Simulation summary

At the r²SCAN+rVV10 level, a (001)-oriented Ge$_{2}$Te$_{2}$S surface (#36) (Ge-terminated, with S (out of TeS) and Te beneath) shows a work function of 4.66 eV.
At the HSE06 hybrid DFT level, the (111) surface of SrIrO4 (C2/c) (ending in O over O and O, from the bulk band edges) shows an ionization potential of 6.86 eV.
According to r²SCAN with HSE06 band edges, a vacancy on the F sublattice ($\mathrm{V_{F}}$) in BaGa(BO$_{3}$)F$_{2}$ (#176) (in the growth limit that most favours this defect) has a formation energy with Fermi level at valence band top (charge +1) of -3.56 eV, a formation energy with Fermi level at valence band top (charge 0) of 1.65 eV and a formation energy with Fermi level at valence band top (charge -1) of 6.44 eV.
At the r2SCAN meta-GGA level, a scandium–oxygen divacancy ($\mathrm{V_{Sc}}$–$\mathrm{V_{O}}$) in cubic Sc$_{2}$O$_{3}$ shows a metastable transition level above valence band (+1/0) of 0.28 eV and a metastable transition level above valence band (0/-1) of 0.65 eV.
According to r²SCAN+rVV10, Nd$_{2}$BiN (#129) has a nearest neighbours (Nd–N) of 2.28 Å and a nearest neighbours (Nd–Bi) of 3.33 Å.
At the HSE06 hybrid DFT level, the (110) surface of Ba(OH)2·H2O (Pmc21) (ending in O (out of OH) over H (out of OH) and BaH, from the bulk band edges) shows an ionization potential of 5.97 eV.
According to r²SCAN+rVV10 with HSE06 band edges, a Mo self-interstitial ($\mathrm{Mo_{i}}$) in 3R-MoTe$_{2}$ (#160) (remark: further charges may be stable) has a zero phonon line (electron capture at charge +2) of 0.88 eV, a relaxation energy (electron capture at charge +2) of 0.04 eV, an emission peak if radiative (electron capture at charge +2) of 0.84 eV and an emission width at 300 K (electron capture at charge +2) of 0.11 eV.
At the r²SCAN+rVV10 with HSE06 band edges level, a Te-on-I substitution ($\mathrm{Te_{I}}$) in ScI$_{3}$ (#148) (in the growth limit that most favours this defect) shows a formation energy with Fermi level in mid gap of 1.14 eV.